Simulation summary

HSE06 ΔSCF predicts that an Al atom (bonded to 3 O at 1.74 to 1.89 Å and 1 Al at 2.67 Å; 1.4 Å from the defect's centre; at the interface) at an O vacancy (charge 0; 0.5 Å into the amorphous Al2O3 from the interface) in a stack of amorphous Al2O3 film on amorphous SiO2 (remark: atoms' shifts narrowly missed their lab check; one small model of the interface; the frozen core made Al's shifts 12% off in test molecules) has an EB − ⟨EB⟩ for Al 2p (average taken inside the amorphous Al2O3 without the defect) of -0.52 eV.